{"formula": "hafnium oxide", "sg": "Pca2_1", "case": "pair made of Hf-site Y and Hf-site La, defect charge -1, electron spin 1/2, point symmetry ~C1", "xc": "DD-PBE0 on HSE06 geometries", "remark": "this charge is never the stable one; the electron may be partly the host's own", "integrated spin density summed over all Hf sites [electrons]": -0.01, "integrated spin density summed over all La sites [electrons]": 0.04, "integrated spin density summed over all O sites [electrons]": 0.98, "integrated spin density summed over all Y sites [electrons]": -0.01}